{"formula": "Y2CoSnO6", "sg": "R-3m", "xc": "r2SCAN+U+rVV10", "net magnetization [Bohr magnetons per atom]": 0.0}
{"formula": "Ca5GeP2", "sg": "Cmcm", "xc": "r2SCAN meta-GGA", "net magnetization [Bohr magnetons per atom]": 0.0}
{"formula": "LiNiOF", "sg": "Pmc21", "xc": "r2SCAN+U", "net magnetization [Bohr magnetons per atom]": 0.0}
{"formula": "MgZr(SO4)3", "sg": "R3c", "xc": "r2SCAN meta-GGA", "net magnetization [Bohr magnetons per atom]": 0.0}
{"formula": "VAsO4", "sg": "P21/c", "xc": "r2SCAN+U", "remark": "the magnetic order is undecided", "net magnetization [Bohr magnetons per atom]": 0.3}
{"formula": "Hf4Fe7Co", "sg": "P-3m1", "xc": "r2SCAN meta-GGA", "net magnetization [Bohr magnetons per atom]": 1.2}
{"formula": "Be3(BO3)(CO3)(OH)", "sg": "P21", "xc": "HSE06 hybrid DFT", "net magnetization [Bohr magnetons per atom]": 0.0}
{"formula": "BiCrO3", "sg": "R3c", "xc": "r2SCAN meta-GGA", "net magnetization [Bohr magnetons per atom]": 0.0, "observed": "BiCrO3 (C2/c): saturation moment per atom 0.01 μB (in a saturating field, approximate weak net moment of antiferromagnet, below 120 K)"}
{"formula": "Ga2TiO2", "sg": "Pmma", "xc": "r2SCAN meta-GGA", "net magnetization [Bohr magnetons per atom]": 0.0}
{"formula": "Hf2Mn4Al3C3", "sg": "Cmcm", "xc": "r2SCAN meta-GGA", "net magnetization [Bohr magnetons per atom]": 0.0}
{"formula": "LuRu2Si2", "sg": "I4/mmm", "xc": "r2SCAN meta-GGA", "net magnetization [Bohr magnetons per atom]": 0.0}
{"formula": "AuGa3O6", "sg": "P2/m", "xc": "r2SCAN meta-GGA", "net magnetization [Bohr magnetons per atom]": 0.0}
{"formula": "Cr3BS6", "sg": "Pnma", "xc": "r2SCAN+rVV10", "net magnetization [Bohr magnetons per atom]": 0.0}
{"formula": "VMoS4F", "sg": "P1", "xc": "r2SCAN+rVV10", "remark": "the magnetic order is undecided", "net magnetization [Bohr magnetons per atom]": 0.1}
{"formula": "MnGaAlTe3Se", "sg": "P3m1", "xc": "r2SCAN+rVV10", "net magnetization [Bohr magnetons per atom]": 0.0}
{"formula": "Ag2Ta2Se5", "sg": "P1", "xc": "r2SCAN+rVV10", "net magnetization [Bohr magnetons per atom]": 0.0}